| Crystal | Symmetry | Functional | Calculated electronic band gap [eV] |
|---|---|---|---|
| C24H18N6 | P-1, #2 | SCAN+rVV10 | 0.3 |